First-principles data

DD-r²SCAN gives C on O's site in monoclinic HfO2 (P21/c) (on the O site with 3 Hf neighbours at a mean 2.08 Å, net spin 0 μB at charge +2 and 1 μB at charge +1, in a metastable form at charge +2) (remark: one charge is never the lowest (negative U); the spin is unsure; a lower electronic state was found; such values missed their lab check) a photon energy of vertical emission on electron capture at charge +2, if radiative of 2.22 eV and a vertical absorption energy for exciting an electron from the defect at charge +1 to the conduction band of 4.79 eV.
DFT (r2SCAN) predicts that a vacancy of N in wurtzite AlN (P63mc) (net spin 0 μB at charge +1 and 1 μB at charge 0) (remark: such energies were too low in their lab check) has a photon energy of vertical emission on electron capture at charge +1, if radiative of 0.38 eV, a vertical absorption energy for exciting an electron from the defect at charge 0 to the conduction band of 2.23 eV, an Eem for hole capture at q = 0 (vertical, if radiative) of 2.67 eV and a vertical photoionization energy for hole emission from charge state +1 of 4.53 eV.